Computed values

| Compound | Space group | System | Method | DOS within ~0.2 eV of E_F [states/eV per atom] |
|---|---|---|---|---|
| WMoN2 | P3m1 | (11-20) surface, 4.4 Å film | GGA-PBEsol | 0.426 |